ZrHfO₄ (space group Pc), Mg–Ta complex (Mg_Hf–Ta_Hf), polar orthorhombic phase, Hf and Zr in alternate (001) planes, charge -2, spin 1/2, about C1 symmetry, nucleus: Zr with 7 O at 2.04 to 2.27 Å, 3.41 Å from the atom with the most spin; DD-PBE0 on HSE06 geometries; net spin on the atom (in its Voronoi cell): 0.013 electrons
monoclinic HfO2 (space group P21/c), Lu on Hf's site, charge 0, spin 1/2, about C1 symmetry, nucleus: Hf with 7 O at 2.04 to 2.20 Å, 2.11 Å from the atom with the most spin; r2SCAN on HSE06 geometries (remark: a lower, rearranged state exists); net spin on the atom (in its Voronoi cell): -0.015 electrons
3C-SiC (space group F4̄3m), interstitial Si, 3C polytype, charge +3, spin 1/2, about C3v symmetry, nucleus: Si with 4 C at 1.81 to 2.00 Å and 1 Si at 2.38 Å, 2.38 Å from the atom with the most spin, mean of 3 alike; PBEsol on HSE06 geometries (remark: the cell is far too small for this state); net spin on the atom (in its Voronoi cell): 0.013 electrons
diamond cubic Si, Ga–Se complex (Ga_Si–Se_Si), charge 0, spin 1/2, about C3v symmetry, nucleus: Ga with 3 Si at 2.38 Å and 1 Se at 2.63 Å, part of the defect, 4.11 Å from the atom with the most spin; DD-PBE0 on HSE06 geometries (remark: probably depends on the cell's size); net spin on the atom (in its Voronoi cell): 0.026 electrons